Ti(CH3CH(CH3)OH)(CH3CH(CH3)O)(NH2) adsorbed on N/Ti-terminated TiN(100) by rev-vdW-DF2 => nearest-neighbour Ti_ads–N_surf distance 1.92 angstrom, minimum Ti-Ti bond length between adsorbate and surface 2.82 angstrom, nearest-neighbour O_ads–Ti_surf distance 2.17 angstrom, nearest-neighbour N_ads–Ti_surf distance 2.22 angstrom, C–C bond length in the adsorbate 1.52 angstrom, longest Ti-O bond length in the adsorbate 2.20 angstrom